Calculated properties

formula  case  functional  remark  energy to split into adsorbed clusters of 3 and 3 atoms [eV]
Re_6 cluster on monolayer MoS₂  most stable structure located, not reacted with the substrate  rev-vdW-DF2  the same calculation in r2SCAN+rVV10 missed its lab check; rests on an intact structure that is metastable against reacting with the surface  5.40